1. TaMo₂Si₆ (space group No. 21), neutral missing tantalum atom, 36-atom host supercell: vdW-DF3-opt2 density of states within about 0.4 eV of the Fermi level 0.317 states/eV per atom
2. ZrTi₃Ni₈ (space group No. 71): r2SCAN (remark: doubtful: the cell and its end members may not have kept one structure) energy of mixing from TiNi2 and ZrNi2 in the I4/mmm structure 13.00 meV/atom